Calculated properties

ZnB4N4 (P-3m1, trigonal); r2SCAN meta-GGA; density: 2.97 g/cm³; energy above competing phases: 13 meV/atom; cohesive energy: 6.26 eV/atom; states at Fermi level: 0.03 per eV per atom
Ga2PtIrNbHfLi2 (R3m, rhombohedral); r2SCAN meta-GGA; density: 11.32 g/cm³; energy above competing phases: 7 meV/atom; cohesive energy: 5.08 eV/atom
Ni3NaO6 (C2/m, monoclinic); r2SCAN+U; density: 4.38 g/cm³; energy above competing phases: 76 meV/atom
CoFeAs2 (Pmn2_1, orthorhombic); r2SCAN meta-GGA; density: 8.20 g/cm³; energy above competing phases: 108 meV/atom; cohesive energy: 3.91 eV/atom; states at Fermi level: 0.31 per eV per atom
Co10FeB3 (Fm-3m, cubic); r2SCAN meta-GGA; density: 8.13 g/cm³; energy above competing phases: 71 meV/atom; cohesive energy: 5.12 eV/atom; states at Fermi level: 0.95 per eV per atom
NbRu (P4/mmm); r2SCAN meta-GGA; density: 10.19 g/cm³; energy above competing phases: 94 meV/atom; cohesive energy: 6.58 eV/atom; states at Fermi level: 1.14 per eV per atom
Ru3Zr2SbAs (R3m, rhombohedral); revTPSS; density: 9.33 g/cm³
Cs2TeO3 (P-3, trigonal); r2SCAN meta-GGA; density: 4.59 g/cm³; energy above competing phases: -122 meV/atom; cohesive energy: 3.64 eV/atom